Simulation summary

Sulfur on the nitrogen site (site 1 of 8) in GeSi₅N₈ in Pm, #6 (1 in 24) was studied in GFN1-xTB (tight binding), where its calculated width of the largest electronic gap close to E_F equals 2.083 eV and its calculated HOMO-LUMO gap equals 0.000 eV.

Within HSE03, a nanosheet of ZrSn₂S₆ is found to have a calculated bandgap of 1.65 eV.

Within DFT-LDA, LuBiAl₂O₆ in R3, #146 (remark: doubtful: it includes the strain energy of another functional's geometry) is found to have a BiAlO₃–LuAlO₃ mixing energy (R3c endmembers as reference) of 19.92 meV/atom.

A neutral manganese vacancy in cesium manganese iodide (CsMnI₃) in P6₃/mmc, #194 (30-atom cell) was studied in GGA-PBEsol, where its net μ_spin per cell equals 3.002 μ_B and its largest local spin magnetic moment μ_spin equals 4.538 μ_B.

HfMoN2 in P-6m2 was studied in PET-OMat-S (machine-learned potential), where its frequency of the lowest Γ-point optical mode (negative values denote imaginary frequencies) equals 122.9 cm-1.

Within LAK, Ta₃Zr₂NbSn₂ in Pm, #6 (remark: doubtful: it includes the strain energy of another functional's geometry) is found to have a ΔH_f of -0.04 eV atom⁻¹.

Within GGA-PBE, Bi₂Sb₂Se₃Te₃ in Cm, #8 is found to have an effective mass of electrons of 0.13 m0.

RuNiGe₂ in P2₁, #4 was studied in MACE-MPA-0 (machine-learned potential), where its isotropic shear modulus μ (Hill approximation) equals 61.05 GPa and its VRH Young's modulus equals 160.1 GPa.